First-principles data

tetragonal rutile stannic oxide, Ru dopant on a Sn site, charge 0, spin 1, about D2h symmetry, nucleus: Sn with 6 O at 2.06 to 2.07 Å, 3.19 Å from the atom with the most spin, mean of 2 alike | HSE06 (remark: the isotropic part lacks core polarization) | smallest-magnitude principal value of the ¹¹⁹Sn hyperfine tensor: 62.9 MHz | principal ¹¹⁹Sn hyperfine coupling constant of intermediate magnitude: 63.1 MHz | principal ¹¹⁹Sn hyperfine coupling constant of largest magnitude: 65.9 MHz